Simulation summary

Compound	System	Method	Remark	Result
OH-terminated amorphous SiO2 (4.1 OH nm⁻²)	reaction [C2H3O2]* + Mo(CO)6 → [C2H3O2]Mo(CO)5* + CO at a full inhibitor layer of acetic acid (bound by AcOH + OH* → C2H3O2* + H2O; 3.4 per nm²), less one molecule per cell,, cell footprint 1.45 nm²	r2SCAN+rVV10	one patch of a glass that a learned potential made; the slab has a lower form	Bader charge on the reacting O atom in the transition state -1.25 e; Bader charge on the reacting Mo atom in the transition state 1.47 e; Bader charge on the reacting C atom in the transition state 1.16 e
hydroxylated m-HfO2(001), OH_br density = 7.6 nm⁻² (br = bridging)	reaction O-H* + SiMe3(NMe2) → O-SiMe3* + HNMe2 (first ligand exchange), cell cross-section 1.06 nm² parallel to the surface	r2SCAN+rVV10	-	Bader charge on the reacting O atom in the transition state -1.40 e; Bader charge on the reacting H atom in the transition state 0.44 e; Bader charge on the reacting Si atom in the transition state 2.99 e; Bader charge on the reacting N atom in the transition state -1.29 e
OH-terminated amorphous Al2O3 (7.2 OH nm⁻²)	reaction O-H* + MoO2Cl2 → O-MoO2Cl* + HCl at a full inhibitor layer of phenol (bound by phenol + OH* → C6H5O* + H2O; 3.6 per nm²), cell footprint 1.11 nm²	r2SCAN+rVV10	an unconfirmed saddle; one patch of a glass that a learned potential made; the slab has a lower form	Bader charge on the reacting O atom in the transition state -1.48 e; Bader charge on the reacting H atom in the transition state 0.48 e; Bader charge on the reacting Mo atom in the transition state 2.57 e; Bader charge on the reacting Cl atom in the transition state -0.58 e